DFT results

- a-InGaZnO4 cooled at a rate of 3 × 10¹² K/s, O atom (neighbours Zn at 1.93 Å (which has 4 O), Zn at 1.95 Å (4 O), In at 2.09 Å (4 O); 2.31 Å from the defect) at an O vacancy (charge +1; the missing O was bonded to 1 In, 1 Ga and 2 Zn; nearest metals Zn at 1.9 Å, Ga at 2.0 Å, In at 2.5 Å, Zn at 2.9 Å and Ga at 3.7 Å): DFT (r2SCAN) (remark: a learned potential made the glass; this form is never the stable one in HSE06) net s spin on the atom (in its PAW sphere) 0.004 electrons, net p spin on the atom (in its PAW sphere) 0.057 electrons